First-principles data

Q: What does a dielectric-dependent hybrid+SOC give for KNb0.25Sb0.75O3/LaGaO3 on SrTiO3(001) (remark: this method failed a lab check: barrier for electrons)?
A: The electron barrier from the first layer into the second is 2.754 eV.

Q: What does r²SCAN+rVV10 give for I41md TaAs(001) on Pmc21 AlInN2(010) [wurtzite (10-10)]?
A: The shortest distance across is 1.98 Å and the interface dipole is 0.64 eV.

Task: estimate the r²SCAN+rVV10 result for P-6m2 NbN(10-10) on F-43m GaP(110).
Answer: shortest distance across 1.76 Å and interface dipole 1.39 eV

Q: What does r²SCAN+rVV10 with HSE06 band edges give for a cubic YIr₂(110)/rhombohedral RbTmO₂(10-14) Schottky contact (remark: this method failed a lab check: a barrier's change between two metals on one substrate; 4f levels left out)?
A: The electron barrier is 1.84 eV and the hole barrier is 3.28 eV.

Task: estimate the r²SCAN+rVV10 with HSE06 band edges result for a rhombohedral YOF(0001)/trigonal BaMg₂Bi₂(0001) junction.
Answer: valence offset (film less substrate) -5.27 eV and conduction offset (film less substrate) 0.82 eV

Q: What does r²SCAN+rVV10 give for the RuAl(110)–monolayer MoSe₂ interface?
A: The unrelaxed work of separation is 1.350 J/m², the spacing is 2.532 Å, the work function of the contact is 4.888 eV and the change of vacuum level on adding the sheet is -0.319 eV.

Q: What does r²SCAN+rVV10 give for the C15 ScNi₂(110)/cubic LaAlO₃(110) interface (remark: this method failed a lab check: work of separation)?
A: The work of separation is 1.89 J/m².

Q: What does r2SCAN give for amorphous B1O1.09N0.27 on Ge (remark: a learned potential made the glass; this method failed its lab check)?
A: The insulator density is 1.680 g/cm³ and the insulator's optical permittivity is 2.234.